DFT results

1. KHSe3 [P-1, No. 2]: GGA-PBEsol (remark: without LO-TO splitting) highest zone-center phonon 2110 cm⁻¹
2. ZrNi4Ga [F-43m], neutral Zr-on-Ni antisite, 24-atom cell, from the pure elements: SCAN (remark: doubtful: it includes the strain energy of another functional's geometry) formation energy 1.04 eV